HSE06 ΔSCF on r2SCAN+rVV10 geometries gives a surface Hf atom (bonded to 5 O, and to O of the adsorbate; 0.8 Å below the adsorbate-free surface's top heavy atom) beside intact adsorbed CO2 on HfO2(001) (monoclinic, clean surface) (coverage 0.95 per nm²) (remark: its lab check passed, but had no case like this; the surface is metastable, as it has a lower form; less sure for a transition metal in a compound) a Hf 4f7/2 BE shift from the substrate signal of 0.15 eV.